GGA-PBEsol gives a freestanding sheet of Ga$_5$InTe$_6$ (+1.2% in-plane biaxial strain) a directionally averaged hole effective mass (harmonic mean) of 0.353 m₀, a ΔE vs. the undeformed cell of 1.763 meV/atom and an average in-plane stress (tensile positive) of 0.623 N/m.